According to rev-vdW-DF2, CdAt2 [I-42d, tetragonal] has an elastic Debye temperature θD of 84.58 K.
According to WC, NaBaBiWO6 [F-43m] (remark: doubtful: it includes the strain energy of another functional's geometry) has a ΔEf of -2.13 eV atom⁻¹.
At the DFT (LDA) level, ScSr2 [R-3m, rhombohedral] shows an average DOS within approximately ±0.2 eV of the Fermi level of 2.349 states/eV per atom and an average Fermi velocity of 1.262 10⁵ m/s.
At the MS-B86bl level, Cd2LaMg [Fm-3m, cubic] shows a calculated VBM–CBM gap of 0.00 eV.
At the r²SCAN+D3(BJ) level, InSCl [P3m1, trigonal] shows a volume of 27.7 Å^3/atom.
According to DFT (r2SCAN), Ag2CdGeSeTe3 [Cm] (+1% uniaxial strain along [100]) has a volume of 30.8 Å^3/atom.
Experimentally, LaFeO3 (orthorhombic perovskite, Pnma) has a saturation moment per atom of 0.0088 μB (single crystal, in a saturating field, weak ferromagnetic moment of canted antiferromagnet). At the v2-sregTM level, cubic lanthanum ferrite [Pm-3m, cubic] shows a net spin moment of 0.66 Bohr magnetons per atom.
At the MACE-MPA-0 (machine-learned potential) level, Ta8ZrNb [P-1] shows a transverse acoustic velocity vT in polycrystalline form of 1.291 km/s and an elastic Debye temperature θD of 164.5 K.
According to DFT-PBEsol, AgBSe2 [I-42d, tetragonal] has a ΔEf of -0.06 eV atom⁻¹.
At the SCAN+rVV10 level, SnZnS2 [P63mc] shows a volume of 23.1 Å^3/atom.
At the DFT (r2SCAN) level, Ni3Au2 [I4/mmm, tetragonal] (pressurized to 3 GPa) shows a unit-cell parameter a of 3.026 Å, a unit cell dimension c of 14.30 Å, a density of 14.46 g/cm^3, an average nearest-neighbour interatomic distance of 2.535 Å and an average distance from the Ni site to the atoms in its nearest-neighbour shell of 2.688 Å.
At the DFT (r2SCAN) level, ordered SnSe0.5S0.5 [C2/m, monoclinic] shows a Sn-site bond length averaged over the 6 nearest neighbours of 2.959 Å.
At the DFT-PBEsol level, Pd2Fe2ScZr3 [I4mm, tetragonal] shows a Zr2FePd–Sc2FePd mixing energy (P4/mmm endmembers as reference) of -6.915 meV/atom, a Poisson's ratio νH in the Hill approximation of 0.375, a longitudinal sound velocity vl (polycrystalline) of 4.932 km/s, a transverse acoustic velocity vT in polycrystalline form of 2.207 km/s and an elastic Debye temperature θD of 290.7 K.
According to DFT-PBEsol, Sr2CdO2ClBr [I4mm] (on the lattice of Sr2ZnO2ClBr) has a calculated minimum direct band gap of 1.797 eV.
According to DFT-PBEsol, AuIr2Mg6 [P-3m1, trigonal] has an electron-phonon resistivity at 300 K of 19.1 μΩ·cm.
According to PBE0, ZrSc2MgN4 [I-42m, tetragonal] has a calculated VBM–CBM gap of 4.28 eV.
According to hybrid DFT (HSE06), HfWPtS6 [P3m1] has a calculated VBM–CBM gap of 0.00 eV.
According to r²SCAN+D3(BJ), ScGaTe3 [Cmc21] has a volume of 31.1 Å^3/atom.
At the SG4 level, Ga2InSe2 [R3m, rhombohedral] shows a volume of 21.8 Å^3/atom.
At the DFT (LDA) level, AgCu2Mo [P4/mmm, tetragonal] (in the unit cell of MoPt2Ag) shows a calculated VBM–CBM gap of 0.00 eV.
At the PET-MAD-S 1.6 (machine-learned potential) level, Y2GeS [I-42d] shows a ΔEf of -1.19 eV atom⁻¹.
According to GW (G0W0@HSE06), Na3In3SeS5 [P31m] (at 0.5 GPa) has a calculated minimum direct band gap of 3.375 eV.
At the MS-PBEl level, GaZn2Au [R3m, rhombohedral] (remark: doubtful) shows an average Fermi velocity of 11.82 10⁵ m/s.
According to HSE12s, FeV2NbTi2 [C2/m, monoclinic] (remark: doubtful: the average over energy may be far from the value at the Fermi level itself, and can even change the other way) has an average DOS within approximately ±0.2 eV of the Fermi level of 0.483 states/eV per atom.
At the PET-OMat-S (machine-learned potential) level, ordered Ge0.1Si0.9 [R3m, rhombohedral] (remark: without LO-TO splitting) shows a top zone-centre optical mode of 500 cm^-1.
At the TASK level, TaSbO [P2_1/c, monoclinic] shows an average DOS within approximately ±0.4 eV of the Fermi level of 0.278 states/eV per atom.
At the hybrid DFT (HSE06) level, YIn3Sb2S6 [Cm, monoclinic] shows a S-site bond length averaged over the 6 nearest neighbours of 3.073 Å.
According to hybrid DFT (HSE06), Mn2SnSe4 [Cmmm] has a net spin moment of 0.00 Bohr magnetons per atom.
At the vdW-DF3-opt1 level, CuPdRhSc [Pmmm, orthorhombic] shows a volume of 14.4 Å^3/atom.
According to DFT-PBEsol, CsLiSnBr5Cl [P1] has a conduction-band effective mass of 0.81 m0.
According to PBEsol+DMFT, MnAu2Ga [Fm-3m] (-1.2% uniaxial strain along [110]) has a long-time d-shell moment in the paramagnet (maximum over sites) of 3.792 μ_B and a largest instantaneous d-electron local moment of 3.887 μ_B.
At the DFT (r2SCAN) level, IrRuZrSc [F-43m, cubic] shows an average DOS within approximately ±0.2 eV of the Fermi level of 0.235 states/eV per atom.